PBEsol + Boltzmann transport with a constant relaxation time run on hexagonal Zr5CuSb3 in P6_3/mcm, r2SCAN-relaxed structure (remark: the same calculation in r2SCAN missed its lab check on Hall coefficients for a constant mean free path; so anisotropic that a polycrystal's value can lie far from the mean) finished: ordinary RH (B ∥ a, B → 0, 295 K) = 4.30 ×10⁻¹⁰ m³/C, low-field ordinary Hall coeff. (295 K, B ∥ c, n-type negative) = -17.3 ×10⁻¹⁰ m³/C, ordinary RH at 295 K (low-field limit, directional average, negative if electron-like) = -2.90 ×10⁻¹⁰ m³/C
PBEsol + Boltzmann transport with a constant mean free path run on tetragonal LaRu2P2 in I4/mmm, r2SCAN-relaxed structure (remark: the same calculation in r2SCAN missed its lab check) finished: ordinary RH (B ∥ a, B → 0, 295 K) = 1.06 ×10⁻¹⁰ m³/C, low-field ordinary Hall coeff. (295 K, B ∥ c, n-type negative) = -2.55 ×10⁻¹⁰ m³/C, ordinary RH at 295 K (low-field limit, directional average, negative if electron-like) = -0.146 ×10⁻¹⁰ m³/C